First-principles data

With r2SCAN ΔSCF on r2SCAN+rVV10 geometries, we obtain for an N atom (in C3H9AlNO; bonded to 2 H and Al) of the adsorbed product of the step N-AlMe(OiPr)* + NH3 → N-Al(NH2)(OiPr)* + CH4 (earlier: AlMe2(OiPr) monomer binds at N-H and loses Me as CH4) on (0001) surface of β-Si3N4 with NH2 and NH coverages of 6.0 and 6.0 nm⁻² (coverage 0.67 × 10¹⁴ cm⁻²) (remark: its lab check passed, but had no case like this; the product may have lower forms) a core-level N 1s binding energy (from the vacuum level of the adsorbate-free surface, calibrated to one measured line) of 401.48 eV, a core-level N 1s binding-energy shift (relative to the substrate's own line) of 1.06 eV, an initial-state part of the N 1s shift (relative to the substrate's own line) of 0.00 eV and a final-state (screening) part of the N 1s shift (relative to the substrate's own line) of 1.06 eV.